First-principles data

O2 adsorbed on bare Ru(10-10), coverage 1.09 per nm², intact by RPBE (remark: at best metastable, as a reacted form is lower in r2SCAN+rVV10) -> shortest interfacial O-Ru bond, adsorbate O to substrate Ru 2.17 angstrom